r²SCAN run on a random zinc-blende Ga0.833In0.167As alloy finished: lattice constant a = 5.741 Å, mean As-Ga bond length = 2.463 Å, mean As-In bond length = 2.608 Å
LAK on r2SCAN geometries run on amorphous 4:1:1 indium-gallium-zinc oxide, In atom (bonded to 6 O; 3.72 Å from the defect) at an O vacancy (charge +2; the missing O was bonded to 3 In and 1 Zn; nearest metals In at 2.3 Å, In at 2.4 Å, In at 2.4 Å, Zn at 2.7 Å and Ga at 3.6 Å) (remark: such values missed their lab check, which had only other elements; a learned potential made the glass; includes a lasting rearrangement of the glass) finished: quadrupole coupling C_Q of ¹¹⁵In = 214 MHz
r2SCAN+rVV10 run on Si(111) surface with each outermost Si atom capped by one H atom, C atom (in C5H9O2; bonded to H, O and 2 C) of reacted acetylacetone (enol) (turned into C5H9O2 (with H from the slab, on Si)), areal coverage of 0.87 per square nanometer (remark: other products may be lower) finished: bond length C-H = 1.10 Å, bond length C-O = 1.46 Å, shortest bond length C-C = 1.50 Å, longest bond length C-C = 1.52 Å, height above the adsorbate-free surface's top heavy atom = 2.5 Å
transition-state theory on ωB97M-V//r2SCAN+rVV10 run on amorphous Si3N4 with 4.3 NH2 and 4.3 NH per nm², reaction C11H19O2* + H2 → Hthd + H* at a full inhibitor layer of 2,2,6,6-tetramethyl-3,5-heptanedione (enol) (bound by Hthd + NH2* → C11H19O2* + NH3; 1.7 per nm²), 1.16 nm² cell, gas at 10 Pa (remark: r2SCAN+rVV10 missed its lab check on layers' densities and losses; crowded by its periodic images; its edge-sharing tetrahedra may be unusually reactive; one patch of a glass that a learned potential made; the slab has a lower form) finished: log10 of the reverse rate constant in s⁻¹ (250 °C) = -2.7, log10 of the reaction probability per collision (250 °C) = -24.0
PBEsol run on 4-layer hexagonal (4H) form of GdScO3, relaxed to zero stress (remark: not checked against measurements; the 4H hexagonal cell's phonons weren't tested) finished: energy relative to the perovskite phase = 510.8 meV per formula unit
optB88-vdW//rev-vdW-DF2 run on dissociation of adsorbed C2H2 into adsorbed CHC and H on Mo(111) (remark: not checked against measurements) finished: reaction energy (each species adsorbed separately) = -0.33 eV
ωB97M-V/SMD//B3LYP-D4 run on second transition state of Si-Ge bond breaking during aqueous etching of SiGe with HF (modeled by the SiHF2-GeH3 cluster), 3 further explicit waters, etchant at 1 mol/L, associative path; at this point: Si-Ge breaks finished: Si-Ge Wiberg bond order (bond to the leaving group) = 0.31, intrinsic atomic orbital charge on the central Si = 1.74 e, intrinsic atomic orbital charge on the leaving Ge = -0.29 e
harmonic transition-state theory on r2SCAN+rVV10//rev-vdW-DF2 run on reaction SiI2* → SiI* + I* on Si-terminated ZrSi2(021) (axes c < a < b) (remark: the same calculation in rev-vdW-DF2 missed its lab check on barriers) finished: log10 of the forward rate constant in s⁻¹ (200 °C) = 11.4, log10 of the forward rate constant in s⁻¹ (300 °C) = 11.6, log10 of the forward rate constant in s⁻¹ (400 °C) = 11.7, log10 of the backward rate constant in s⁻¹ (300 °C, per site at unit coverages) = 1.2, log10 of the reaction probability per collision from the gas (300 °C) = 0.0
HSE06 on r2SCAN geometries run on amorphous 1:1:4 indium-gallium-zinc oxide, Ga atom (bonded to 4 O at 1.81 to 1.98 Å), undefected host, quenched structure no. 2 (remark: such values missed their lab check; a learned potential made the glass; the sign means little, as η is near 1) finished: quadrupole coupling C_Q of ⁷¹Ga = -24.9 MHz
LAK on r2SCAN geometries run on InGaZnO4 in the amorphous phase, Ga atom (neighbours O at 1.81, 1.84, 1.84 and 1.91 Å; nearest metal In at 2.93 Å; 2.99 Å from the defect) at interstitial H (charge 0; as H on metal; nearest metals Zn at 1.8 Å, Zn at 2.7 Å, Ga at 3.0 Å, Ga at 3.3 Å and Ga at 3.3 Å) (remark: a learned potential made the glass; the isotropic part lacks core polarization; this form is never the stable one in HSE06) finished: isotropic ⁶⁹Ga hyperfine coupling = -19.0 MHz, principal ⁶⁹Ga hyperfine value (smallest in size) = -18.4 MHz, principal ⁶⁹Ga hyperfine value (middle in size) = -18.9 MHz, principal ⁶⁹Ga hyperfine value (largest in size) = -19.5 MHz
r2SCAN on HSE06 geometries run on alpha-Al2O3 in R-3c, interstitial N, charge 0, spin 1/2, about C1 symmetry, nucleus: O with 4 Al at 1.83 to 2.08 Å, 2.35 Å from the atom with the most spin finished: net spin on the atom (in its Voronoi cell) = 0.033 electrons
PBEsol on rescaled r2SCAN geometries (VASP) run on gallium arsenide in F-43m, #216, thallium on a gallium site at a coherent twin boundary (CTB) on (111), rotational twin, q = 0, referenced to the corresponding bulk site (remark: not checked against measurements) finished: site energy (1.2 Å from the fault's middle towards the anion face, in hexagonal stacking) = -0.029 eV, site energy (2.0 Å from the fault's middle towards the cation face, in cubic stacking) = -0.001 eV
BEEF-vdW on rescaled rev-vdW-DF2 geometries run on outward diffusion of B at the Ru/Si-terminated CsCl-type RuSi(110) surface, from the preferred subsurface site in the top 2.15 Å to the preferred adsorption site, at 1.4 B atoms per nm² (remark: not checked against measurements; a host atom moved far off its site) finished: overall barrier (without zero-point energy) = 0.03 eV
ωB97M-V//r2SCAN+rVV10 run on crystalline MnCl2 in R-3m, etch reaction MnCl2(s) + NH3(g) → MnCl2(NH3)(g) (remark: only r2SCAN+rVV10 has a lab check's verdict) finished: overall reaction energy per atom removed = 1.37 eV
ωB97X-D3(BJ) run on gaseous SnH(OMe)3, name: hydridotrimethoxotin finished: Hirshfeld charge on the Sn atom = 0.72 e, Hirshfeld charge on the lone H on the central Sn = -0.05 e, least positive Hirshfeld charge on one methoxo ligand = -0.23 e, most positive Hirshfeld charge on one methoxo ligand = -0.22 e
PBEsol run on Ta/N co-substituted rutile TiO2 (2 Ti-site Ta and 2 O-site N per 8 f.u.), most stable of the configurations tested, unstressed P1 structure, axes as in ideal rutile with a ≤ b (remark: not checked against measurements; the cell is polar, so this may be a frozen ferroelectric's response; undoped rutile TiO2 comes out much too soft; includes local shifts around the defects) finished: ionic polarization from formal charges = 10.7 μC/cm²
ωB97M-V/C-PCM//B3LYP-D4 run on hydrolysis of the Si–O bond in SiH3–OSiH3 (hydrogen silsesquioxane cluster model) in water, pure water, 3 explicit water molecules added, via the associative pathway (remark: this method missed its lab check) finished: Gibbs energy barrier at 25 °C (largest rise from the reactants or any minimum reached first) = 96.4 kJ/mol, log10 of the Eyring rate per bond in s⁻¹ (25 °C, in pure water) = -4.1
transition-state theory on r2SCAN+rVV10 run on porous carbon-doped oxide (SiCOH) with a methyl-to-silicon ratio of 2:3 (Si27C18O45H54 supercell), reaction Si-CH3 + HF → Si-F + CH4 of one molecule with one Si-CH3 bond, at a typical Si–C linkage of 1.84 Å, target Si bonded to 3 O and 1 C, leaving C to 3 H and 1 Si, with Si–C–X angles of 111°, 111° and 111° (remark: not checked against measurements; the glass is a bond-switching model; no tunnelling or back reaction) finished: log10 of the prefactor in s⁻¹ (including the zero-point term, 25 °C) = 14.0, log10 of the rate constant in s⁻¹ (once the molecule is beside the bond, 400 °C) = 0.2, log10 of the rate per bond in s⁻¹ (in equilibrium with the gas at 1 bar, 400 °C) = -5.0, log10 of the prefactor in s⁻¹ (including the zero-point term, 400 °C) = 13.2, log10 of the rate constant in s⁻¹ (once the molecule is beside the bond, 900 °C) = 5.4, log10 of the rate per bond in s⁻¹ (in equilibrium with the gas at 1 bar, 900 °C) = -0.5
DD-RSH-CAM run on ZrO2 in P42/nmc, interstitial Si (remark: a lower state may be missing; the guest may have taken a host atom's site; this method missed its lab check) finished: transition level above valence band (+4/0) = 5.43 eV, transition level below conduction band (+4/0) = 1.24 eV
a mean-field microkinetic model on optB88-vdW//rev-vdW-DF2 (worse than guessing on published processes) run on RhAl-on-RhAl(110) ALD (thermal, Al/Rh-terminated starting surface, [RhCl(CO)2]2 → Al(CH3)2Cl → H2), doses: 10 Pa for 2 s then 100 Pa for 10 s then 100 Pa for 10 s, with 5 s purges (remark: this model missed its lab check; growth from the precursor alone may be false; the model has no sink for the precursor's carbon, so any that stays limits growth; self-limited growth, with solid Al2O3 favoured; the cycles swing, perhaps falsely, and their mean is taken) finished: net Al growth per cycle (100 °C) = 4.0 atoms/nm², net Rh growth per cycle (100 °C) = 4.0 atoms/nm²
optB86b-vdW run on single-layer GaSe capped with an antiparallel PtSe2 monolayer in the AbbA CbA arrangement, atomic planes listed from the bottom, A/B/C for anions, layers strained to share one in-plane unit cell (remark: not checked against measurements; sensitive to the choice of valence shells) finished: energy relative to AbbA BaC stacking = -8.23 meV per unit cell, interlayer spacing between the facing atomic planes = 2.986 Å
r2SCAN+rVV10 run on CHF3 on the bare (111) surface of bixbyite In2O3, undissociated, 0.56 molecules/nm² finished: shortest bond from adsorbate F to surface In = 2.65 Å, largest change in C-F bond length on adsorption = 0.029 Å, largest change in C-H bond length on adsorption = 0.002 Å
vdW-DF2 run on NH3 on θ = 0.5 ML O (threefold hollows, 2×1) on W(110), undissociated, 0.88 molecules/nm² (remark: not checked against measurements) finished: adsorption energy (negative if bound) = -0.87 eV
HSE06 run on Hf0.5Zr0.5O2:La (6.25 cat%) in the monoclinic P21/c phase with compensating V_O on 1.56% of sites, cell and ions relaxed to zero stress, single Hf15Zr15La2O63 SQS cell finished: mean static permittivity (at fixed strain) = 19.0, lowest principal static permittivity (at fixed strain) = 16.2, middle principal static permittivity (at fixed strain) = 19.7, highest principal static permittivity (at fixed strain) = 21.1
DD-PBE0 on r2SCAN geometries run on interstitial Zn in amorphous Ta2O5, E_F = (E_VBM + E_CBM)/2 (remark: not checked against measurements; a learned potential made the glass) finished: most stable charge state = 2 e
r2SCAN+rVV10 run on methylated amorphous SiO2 with 2.8 Si-CH3/nm² and 1.4 OH/nm² (model of SiOCH), reaction RuCpEt(CO)2 → Ru(C5H5)Et(CO)* + CO (RuCpEt(CO)2 = dicarbonyl(cyclopentadienyl)(ethyl)ruthenium), cell footprint 1.45 nm² (remark: one patch of a glass that a learned potential made; the slab may have a lower form) finished: Ru-O distance at the transition state (a bond that the reaction forms) = 2.50 Å, Ru-C distance at the transition state (a bond that the reaction breaks) = 2.43 Å, lower bound on the transition state's imaginary frequency = 123 cm-1
r2SCAN+rVV10 run on Hf0.5Zr0.5O2 in space group Pca2₁ (No. 29), film orientation (001), biaxial strain +3%, one Hf16Zr16O64 SQS, switching path: uniform, polar ↔ spacer layer swap (remark: not checked against measurements) finished: spontaneous polarization (half the charge switched along c) = 40.9 μC/cm²
LAK + Boltzmann transport run on fcc Rh(111) with one adsorbed Cl atom per cell, 100 Å² surface cell (remark: the same calculation in r2SCAN missed its lab check) finished: diffuseness 1 - p of electron scattering (share of drift momentum lost, 0 if specular) = 0.779, added resistivity times thickness per surface of a thick film = 4.03 μΩ cm nm, diffuse-scattering cross-section per defect = 12.5 Å², rise in resistivity times thickness over the clean surface's, scaled to one defect per nm² = 0.65 μΩ cm nm
r²SCAN run on m-hafnium oxide, interstitial Rh, spin state with total moment 0 μB for defect charge +1 and 1 μB for defect charge 0 (remark: one charge is never the lowest (negative U); the host also self-traps holes; such barriers missed their lab check, and real ones can be far lower) finished: classical capture barrier from the configuration-coordinate curves (hole capture at charge 0) = 0.89 eV
HSE06 run on O vacancy with added F near the amorphous HfO2/amorphous In3GaZn2O8 interface, 1.2 Å from interface 1 on the amorphous In3GaZn2O8 side (remark: one site in one model; the defect moves or rebonds away from this site; a lower structure may be missing; not checked against measurements) finished: passivation reaction energy (negative if exothermic) exchanging atoms with F2 molecules (Fermi level at mid-gap of amorphous In3GaZn2O8) = -2.87 eV, passivation reaction energy (negative if exothermic) from HF, releasing 1/2 H2 (Fermi level at mid-gap of amorphous In3GaZn2O8) = 0.04 eV
B2GP-PLYP-D3(BJ)//ωB97X-D3(BJ) run on gas-phase dissociative electron attachment e⁻ + NC4H8 → C4H7N (SMILES C1=NCCC1) + H⁻, parent molecule: the neutral radical of the pyrrolidino ligand (remark: not checked against measurements) finished: thermochemical threshold energy at 0 K = 0.70 eV
ωB97M-V//ωB97X-D3(BJ) run on capture of a free electron by vapor-phase GeH2(OH2) with dissociation to GeH2⁻ + H2O (remark: not checked against measurements) finished: thermochemical threshold energy at 0 K = -0.53 eV